Calculated properties

| Formula | Case | Functional | Remark | Initial-state Zn 1s core-level shift (CLS) from the mean Zn binding energy in the defect-free film [eV] | Zn 1s binding energy shift without final-state effects, relative to the same atom in the absence of the defect [eV] |
|---|---|---|---|---|---|
| amorphous GaZnO_x (Ga/Zn = 1/5) | Zn atom (with a share of the trapped electrons; neighbours O at 1.92, 2.06 and 2.15 Å; nearest metal Zn at 2.45 Å; 2.76 Å from the defect) at interstitial H (charge -1; as a hydroxyl; nearest metals Zn at 2.5 Å, Zn at 2.6 Å, Zn at 2.7 Å, Zn at 2.8 Å and Zn at 2.9 Å) | r2SCAN meta-GGA | not checked against measurements; a learned potential made the glass; metals trap two of the electrons, and in HSE06 such forms are almost never as stable as charge +1; includes a lasting rearrangement of the glass; without the cell's charged background, about 0.2 eV higher per unit of positive charge; with the core hole its sign may differ | 0.95 | 0.91 |
| a-InGaZnO₄ obtained at a quenching rate of 270 K ps⁻¹ | Zn atom (bonded to 4 O; 2.74 Å from the defect) at interstitial H (charge +1; as a hydroxyl; nearest metals Zn at 2.3 Å, Zn at 2.6 Å, In at 2.7 Å, Ga at 2.7 Å and Zn at 2.7 Å) | r2SCAN meta-GGA | not checked against measurements; a learned potential made the glass; without the cell's charged background, about 0.2 eV higher per unit of positive charge; with the core hole its sign may differ | 0.38 | 0.32 |
| a-In–Ga–Zn–O with cation ratio In:Ga:Zn = 1:3:6 | Zn atom (bonded to 4 O; 3.85 Å from the defect) at an O vacancy holding two H (charge +2; as one H on metal and a hydroxyl; the missing O was bonded to 2 Ga and 1 Zn; nearest metals Ga at 1.8 Å, Ga at 1.9 Å, Zn at 2.6 Å, Zn at 3.2 Å and Ga at 3.4 Å) | r2SCAN meta-GGA | not checked against measurements; a learned potential made the glass; without the cell's charged background, about 0.2 eV higher per unit of positive charge; with the core hole its sign may differ | 0.09 | 0.02 |
| amorphous In-Ga-Zn oxide (In:Ga:Zn = 5:1:6) | Zn atom (bonded to 4 O; 3.13 Å from the defect) at interstitial H (charge +1; as a hydroxyl; nearest metals Zn at 2.4 Å, In at 2.5 Å, In at 2.6 Å, In at 2.7 Å and In at 3.0 Å) | r2SCAN meta-GGA | not checked against measurements; a learned potential made the glass; the structure isn't a minimum in HSE06; without the cell's charged background, about 0.2 eV higher per unit of positive charge; with the core hole its sign may differ | 0.35 | 0.12 |
| amorphous InZnO_x (In/Zn = 1/2) | Zn atom (bonded to 4 O; 3.97 Å from the defect) at an O vacancy (charge 0; the missing O was bonded to 2 In and 2 Zn; nearest metals Zn at 1.5 Å, Zn at 1.6 Å, In at 2.3 Å, In at 2.6 Å and Zn at 2.9 Å) | r2SCAN meta-GGA | not checked against measurements; a learned potential made the glass; with the core hole its sign may differ | 0.09 | -0.01 |
| amorphous GaZnO_x (Ga/Zn = 1/2) | Zn atom (bonded to 4 O; 3.71 Å from the defect) at an O vacancy holding one H (charge -1; as H on metal; the missing O was bonded to 1 Ga and 3 Zn; nearest metals Zn at 1.7 Å, Ga at 1.9 Å, Zn at 1.9 Å, Zn at 2.0 Å and Zn at 3.5 Å) | r2SCAN meta-GGA | not checked against measurements; a learned potential made the glass; it may ionize in a larger cell; metals trap two of the electrons, and in HSE06 such forms are almost never as stable as charge +1; without the cell's charged background, about 0.2 eV higher per unit of positive charge; with the core hole its sign may differ | -0.16 | 0.00 |
| amorphous In-Ga-Zn oxide (In:Ga:Zn = 2:1:3) | Zn atom (bonded to 4 O; 3.59 Å from the defect) at an O vacancy (charge +2; the missing O was bonded to 2 Ga and 2 Zn; nearest metals Ga at 1.9 Å, Zn at 2.4 Å, Ga at 2.4 Å, Zn at 2.5 Å and Zn at 3.6 Å) | r2SCAN meta-GGA | not checked against measurements; a learned potential made the glass; includes a lasting rearrangement of the glass; without the cell's charged background, about 0.2 eV higher per unit of positive charge; with the core hole its sign may differ | -0.23 | -0.11 |
| a-In–Ga–Zn–O with cation ratio In:Ga:Zn = 3:2:1 | Zn atom (bonded to 4 O; 3.82 Å from the defect) at an O vacancy (charge 0; the missing O was bonded to 1 In, 1 Ga and 1 Zn; nearest metals Zn at 1.5 Å, Ga at 1.7 Å, In at 2.5 Å, In at 3.1 Å and Ga at 3.4 Å) | r2SCAN meta-GGA | not checked against measurements; a learned potential made the glass; with the core hole its sign may differ | 0.11 | -0.02 |
| amorphous In-Zn oxide (In:Zn = 1:3) | Zn atom (bonded to 4 O; 2.81 Å from the defect) at an O vacancy holding two H (charge 0; as two H on metals; the missing O was bonded to 3 In and 1 Zn; nearest metals In at 1.7 Å, Zn at 2.3 Å, In at 2.4 Å, In at 2.7 Å and In at 3.6 Å) | r2SCAN meta-GGA | not checked against measurements; a learned potential made the glass; with the core hole its sign may differ | -0.18 | -0.01 |
| amorphous In-Zn oxide (In:Zn = 1:5) | Zn atom (bonded to 5 O; 3.46 Å from the defect) at interstitial H (charge -1; as H on metal; nearest metals Zn at 1.7 Å, Zn at 1.7 Å, Zn at 1.7 Å, Zn at 3.3 Å and Zn at 3.4 Å) | r2SCAN meta-GGA | not checked against measurements; a learned potential made the glass; usually not the lowest form at this charge; without the cell's charged background, about 0.2 eV higher per unit of positive charge; with the core hole its sign may differ | 0.00 | 0.07 |
| a-In–Ga–Zn–O with cation ratio In:Ga:Zn = 1:1:2 | Zn atom (neighbours O at 1.87, 1.96 and 1.98 Å; nearest metal In at 3.19 Å; 2.28 Å from the defect) at an O vacancy (charge +2; the missing O was bonded to 2 In and 2 Zn; nearest metals Zn at 2.3 Å, In at 2.3 Å, In at 2.4 Å, Zn at 2.9 Å and Zn at 3.2 Å) | r2SCAN meta-GGA | not checked against measurements; a learned potential made the glass; includes a lasting rearrangement of the glass; without the cell's charged background, about 0.2 eV higher per unit of positive charge; with the core hole its sign may differ | 1.25 | 1.42 |
| amorphous Ga-Zn oxide (Ga:Zn = 2:1) | Zn atom (bonded to 6 O; 3.43 Å from the defect) at an O vacancy holding two H (charge +2; as one H on metal and a hydroxyl; the missing O was bonded to 2 Ga and 2 Zn; nearest metals Ga at 1.7 Å, Ga at 2.3 Å, Zn at 2.4 Å, Zn at 2.5 Å and Ga at 3.5 Å) | r2SCAN meta-GGA | not checked against measurements; a learned potential made the glass; without the cell's charged background, about 0.2 eV higher per unit of positive charge; with the core hole its sign may differ | 0.21 | 0.18 |
| amorphous InZnO_x (In/Zn = 2/1) | Zn atom (bonded to 3 O and 1 H; to 4 O without the defect; 1.75 Å from the defect) at two interstitial H from a split H2 (charge 0; as one H on metal and a hydroxyl; the metals nearest to either H are Zn at 1.6 Å, Zn at 1.7 Å, In at 2.6 Å, Zn at 2.6 Å and In at 2.6 Å) | r2SCAN meta-GGA | not checked against measurements; a learned potential made the glass; with the core hole its sign may differ | -0.01 | -0.02 |
| a-In–Ga–Zn–O with cation ratio In:Ga:Zn = 1:3:2 | Zn atom (bonded to 4 O; 2.23 Å from the defect) at an O vacancy (charge +2; the missing O was bonded to 2 In, 1 Ga and 1 Zn; nearest metals Zn at 2.2 Å, In at 2.3 Å, In at 2.3 Å, Ga at 2.9 Å and Ga at 3.2 Å) | r2SCAN meta-GGA | not checked against measurements; a learned potential made the glass; without the cell's charged background, about 0.2 eV higher per unit of positive charge; with the core hole its sign may differ | 0.49 | 0.35 |
| amorphous In-Ga-Zn oxide (In:Ga:Zn = 1:4:1) | Zn atom (bonded to 4 O; 2.67 Å from the defect) at interstitial H (charge -1; as a hydroxyl; nearest metals Zn at 2.4 Å, Ga at 2.5 Å, In at 2.6 Å, Zn at 2.7 Å and Zn at 2.7 Å) | r2SCAN meta-GGA | not checked against measurements; a learned potential made the glass; it may ionize in a larger cell; metals trap two of the electrons, and in HSE06 such forms are almost never as stable as charge +1; without the cell's charged background, about 0.2 eV higher per unit of positive charge; with the core hole its sign may differ | 0.07 | -0.21 |
| a-In–Ga–Zn–O with cation ratio In:Ga:Zn = 2:1:2 | Zn atom (neighbours O at 1.90, 1.94 and 2.06 Å; H at 1.60 Å; nearest metal Ga at 2.93 Å; 1.6 Å from the defect) at interstitial H (charge -1; as H on metal; nearest metals Zn at 1.6 Å, Ga at 1.8 Å, In at 2.8 Å, In at 3.1 Å and In at 3.3 Å) | r2SCAN meta-GGA | not checked against measurements; a learned potential made the glass; usually not the lowest form at this charge; without the cell's charged background, about 0.2 eV higher per unit of positive charge; with the core hole its sign may differ | 0.19 | 0.12 |